| Formula | System | Theory | Remark | Neutral O removal energy at frozen geometry [eV] |
|---|---|---|---|---|
| bare monoclinic HfO2(-111) | recoil ejection of O from the surface, kick 50° from the outward normal at a random open azimuth to the O atom, which has 2 O-Hf bonds to the surface and is outermost, 1.31 nm² cell at 0 K | PBEsol on r2SCAN geometries | not checked against measurements | 10.19 |